{"formula": "S substituting for Ni at the metastable form of the coincidence interface of NiAl(110) with N-terminated wurtzite AlN(000-1)", "case": "Γ = 1/0.93 atoms/nm², 8:11 interface supercell, twisted by 12.4°, AlN lattice strained 3.7% and -2.7%", "xc": "RPBE", "remark": "not checked against measurements; an idealized interface, with no sites tried inside the AlN; the clean interface may be only metastable; a lower, rearranged form isn't counted", "E_seg,min (from a substitutional site in bulk NiAl, negative if bound) [eV]": -2.43}
{"formula": "amorphous In-Ga-Zn oxide (In:Ga:Zn = 1:3:6)", "case": "O atom (bonded to 2 In, 1 Ga and 1 Zn; 3.32 Å from the defect) at an O vacancy holding one H (charge +1; as H on metal; the missing O was bonded to 1 In, 1 Ga and 1 Zn; nearest metals Ga at 2.0 Å, Zn at 2.3 Å, In at 2.7 Å, Zn at 3.3 Å and Zn at 3.5 Å)", "xc": "r2SCAN", "remark": "not checked against measurements; a learned potential made the glass; includes a lasting rearrangement of the glass; without the cell's charged background, about 0.2 eV higher per unit of positive charge; with the core hole its sign may differ", "initial-state O 1s core-level shift (CLS) from the mean O binding energy in the defect-free film [eV]": 0.27, "O 1s BE shift (initial state only, same atom, defective minus pristine) [eV]": 0.22}
{"formula": "cyclo-CCHCHCHCHCH adsorbed on Rh(211)", "xc": "optB88-vdW//rev-vdW-DF2", "remark": "the same calculation in rev-vdW-DF2 missed its lab check", "formation energy relative to CH4(g) and H2(g) [eV]": 4.77}
{"formula": "oxygen interstitial (O_i) in amorphous InGaZnO4", "case": "charge state -1, O–Ga bond length 1.84 Å, O–In bond lengths 2.11 and 2.12 Å", "xc": "r2SCAN", "remark": "a learned potential made the glass; a lower form of another sort isn't counted", "Bader charge on that O atom [e]": -1.29}
{"formula": "amorphous MoO3 with 4.1 OH per nm² (a model of molybdenum's native oxide)", "case": "HfCl4 adsorbed on a full inhibitor layer of aniline (bound by aniline + OH* → C6H6N* + H2O; 2.7 per nm²), less one molecule per cell,, 1.46 nm² cell", "xc": "HSE06-D3(BJ)//r²SCAN+rVV10", "remark": "not checked against measurements; one patch of a glass that a learned potential made", "molecular E_ads, negative for exothermic adsorption [eV]": -1.18}
{"formula": "copper dialuminide", "sg": "I4/mcm, tetragonal", "case": "Ti atom occupying an Al lattice site (TiAl)", "xc": "RPBE + defect scattering theory", "remark": "not checked against measurements", "direction-averaged residual resistivity per atomic percent in the dilute limit [μΩ cm per at.%]": 10.1}
{"formula": "Ga2O3 (amorphous)", "case": "one H2O molecule, lowest-energy site in one cell, centered 2.59 Å from the nearest atom of the pristine glass, shortest contact H–O 1.43 Å", "xc": "r²SCAN+rVV10", "remark": "not checked against measurements; a learned potential made the glass; bonds of the glass change; for the intact gas, which may also react with the glass", "insertion energy (from the gas phase, negative when bound) [eV]": -1.02, "zero-point correction to the dissolution energy [eV]": 0.09}
{"formula": "GaN:Be (P6₃mc) with [Be] = 6.1×10²⁰ cm⁻³ (1.39% of Ga sites)", "case": "periodic charge-neutral doping, pristine r2SCAN lattice constants, SOC not included", "xc": "r2SCAN", "remark": "the same calculation in HSE06 missed its lab check", "shift of the absorption onset to higher energy on adding as many holes to the rigid bands of the undoped host [eV]": 0.171, "optical effective mass of the undoped host at the same hole concentration in the rigid-band approximation [m_e]": 1.48, "unscreened Drude plasma frequency of the pure host with equivalent rigid-band hole doping [eV]": 0.755}
{"formula": "bare Cu(111) versus methylated amorphous SiO2 (a model of SiOCH), with 2.8 Si-CH3 and 1.4 OH per nm²", "case": "initial uptake of RuO4 after the inhibitor diethyl sulfide (100 Pa; a layer with a one-molecule gap in each cell wherever it stays), precursor at 10 Pa", "xc": "transition-state theory on rev-vdW-DF2//r²SCAN+rVV10 (no better than guessing on published processes)", "remark": "this method missed its lab check on sticking probabilities; first steps on ideal surfaces, not a film's selectivity; one patch of a glass that a learned potential made; the slab may have a lower form; this approach missed its lab check on selectivity; uptake on Cu(111) is rough; uptake on SiOCH may be too low", "log10(R_Cu(111)/R_SiOCH) for uptake at 150 °C": 13.8, "log10(R_Cu(111)/R_SiOCH) for uptake at 250 °C": 11.9, "log10(R_Cu(111)/R_SiOCH) for uptake at 350 °C": 10.6}
{"formula": "gas-phase reaction e + SeO(OH) → Se(OH) + O⁺ + 2e", "xc": "CCSD(T)//ωB97X-D3(BJ)", "remark": "not checked against measurements", "thermodynamic threshold energy at 0 K [eV]": 17.61}
{"formula": "amorphous indium-zinc oxide (1:3 In:Zn)", "case": "Zn atom (bonded to 4 O; 2.35 Å from the defect) at interstitial H (charge -1; as a hydroxyl; nearest metals Zn at 2.3 Å, Zn at 2.3 Å, Zn at 2.4 Å, Zn at 2.5 Å and Zn at 2.7 Å)", "xc": "r2SCAN", "remark": "such values missed their lab check; a learned potential made the glass; it may ionize in a larger cell; metals trap two of the electrons, and in HSE06 such forms are almost never as stable as charge +1; includes a lasting rearrangement of the glass; the sign means little, as η is near 1", "nuclear quadrupole coupling constant C_Q of ⁶⁷Zn [MHz]": -15.9, "quadrupolar asymmetry": 0.93}
{"formula": "XeF2/a-Al2O3 (7.2 F nm⁻²)", "case": "undissociated, 0.90 molecules/nm²", "xc": "r²SCAN+rVV10", "remark": "one small patch, and a learned potential made the glass; the surface is metastable, as it has a lower form; at best metastable, as a reacted form is lower in r2SCAN+rVV10", "minimum F-Al distance between adsorbate F and surface Al [Å]": 1.85, "maximum adsorption-induced Xe–F bond length change [Å]": 0.177}